Simulation summary

According to r2SCAN+rVV10, Ag2AuSbSe4 (space group I-4) has a Sb 5p orbital occupancy per atom of 2.6, a Se 4p orbital occupancy per atom of 4.6 and a mean energy of the filled selenium 4p states measured from the Fermi level of -3.45 eV.

At the r2SCAN level, Ca8GeSn2 (space group C2/m) shows a Sn 5s orbital occupancy per atom of 1.7, a mean energy of the filled tin 5s states measured from the Fermi level of -7.35 eV, a Sn 5p orbital occupancy per atom of 4.4, a mean energy of the filled tin 5p states measured from the Fermi level of -1.91 eV, a Ge 4s orbital occupancy per atom of 1.8 and a mean energy of the filled germanium 4s states measured from the Fermi level of -8.19 eV.